Simulation summary

Crystal  Symmetry  Case  Theory  Metastable charge-state transition level (−1/−2) referenced to the VBM [eV]
ordered Hf0.5Zr0.5O2  #7  substitutional tungsten impurity at the hafnium site (W_{Hf}), alloy in an ordered configuration  DFT-r2SCAN  4.15